Simulation summary

DFT-HSE06 gives calcium metaborate (CaB2O4) [Cc, no. 9] a calculated minimum direct energy gap of 7.88 eV and a calculated fundamental gap including spin–orbit effects of 7.75 eV.
DFT-r2SCAN predicts that the Hf-Cu-In compound Hf4CuIn [P4/mmm, no. 123] has a bulk modulus K of 113 GPa.
DFT-r2SCAN gives ruthenium aluminum boride (Ru4Al3B2) [P4/mmm, no. 123] an interband imaginary permittivity ε″ at 3 eV of 15 and an interband imaginary permittivity ε″ at 5 eV of 11.
DFT-HSE06 gives Tl2SmHoS4 [P2/m] (remark: 4f levels left out) a calculated E_g of 2.0 eV.
DFT-r2SCAN gives LaPt2CuZn [I-4m2] an intraband plasma frequency of 4.39 eV, an rms electron group velocity at E_F of 5.58 ×10⁵ m/s, a ρ_0λ product of 15.4 ×10⁻¹⁶ Ω m², a minimum unscreened plasma frequency of 3.75 eV, a largest intraband plasma frequency of 4.68 eV and a ρ_0λ along the best axis of 14.2 ×10⁻¹⁶ Ω m².
DFT-r2SCAN gives zirconium cobalt boride (ZrCoB4) [Pbam, no. 55] a real part ε_1 of the complex permittivity for 633 nm light of 1.3 and an imaginary permittivity ε″ at 633 nm of 16.
r²SCAN+rVV10 gives cesium zirconium telluride (Cs2ZrTe3) [Cmcm, no. 63] a Bader partial charge averaged over Cs sites of 0.78 e, a Bader partial charge averaged over Zr sites of 1.75 e and a Bader partial charge averaged over Te sites of -1.11 e.
r²SCAN+rVV10 gives C20H20AgF6N4P [I-4, no. 82] a N quadrupolar coupling constant C_Q (absolute value) of 3.87 MHz and a position of the highest-frequency peak in the nitrogen NQR spectrum of 3.20 MHz.